Simulation summary

CaMg6Cu6 (P6/mmm), neutral Mg vacancy (15-fold site), 39-atom cell | r²SCAN | electronic density of states near the Fermi level (within about 0.4 eV) 0.427 states/eV per atom
Mn4Cr3Ru (Pmmm) | r²SCAN (remark: doubtful) | electronic density of states near the Fermi level (within about 0.4 eV) 0.500 states/eV per atom | spin polarization around the Fermi energy 33.93 % | highest Γ-point phonon frequency of the simulation cell 266.4 cm-1 | max. atomic spin moment m_s 3.728 μB
Zr5Sb3Se (P63/mcm), neutral Se interstitial, 36-atom cell | BLYP | electronic density of states near the Fermi level (within about 0.4 eV) 0.592 states/eV per atom
TiTa2VSi8 (C2), Vac_Si^{0} defect (next to 2 Si, 4 Ta and 2 Ti), 36-atom cell | r²SCAN+rVV10 | electronic density of states near the Fermi level (within about 0.4 eV) 0.380 states/eV per atom
gray tin (Sn), Fe_Sn defect, 12.5% Fe | GGA-PBEsol | electronic density of states near the Fermi level (within about 0.4 eV) 0.665 states/eV per atom | spin polarization around the Fermi energy -34.62 % | net spin magnetic moment per cell 2.582 μB | max. atomic spin moment m_s 2.548 μB
AuF2 (Cmce) | r²SCAN | electronic density of states near the Fermi level (within about 0.4 eV) 0.380 states/eV per atom
MoSi2-type Ti2Pd, vanadium dopant on a titanium site, 10% V | HSE (remark: doubtful: the average over energy may be far from the value at the Fermi level itself, and can even change the other way) | electronic density of states near the Fermi level (within about 0.4 eV) 0.521 states/eV per atom
sudovikovite (PtSe2), Sn_Se defect, 1 in 18 | HSE06+D3(BJ) | electronic density of states near the Fermi level (within about 0.4 eV) 0.076 states/eV per atom
anti-rutile Ti2N | TM | electronic density of states near the Fermi level (within about 0.4 eV) 0.494 states/eV per atom
Fe2Al3Si (Fd-3m), Ga_Al defect, 1 in 12 | r²SCAN | electronic density of states near the Fermi level (within about 0.4 eV) 0.533 states/eV per atom
NiIn6 (P4/mmm) | HISS | electronic density of states near the Fermi level (within about 0.4 eV) 0.383 states/eV per atom
BaAg2Al (P6_3/mmc), Pd_Ag defect, 1 in 16 | r²SCAN+SOC | electronic density of states near the Fermi level (within about 0.4 eV) 0.512 states/eV per atom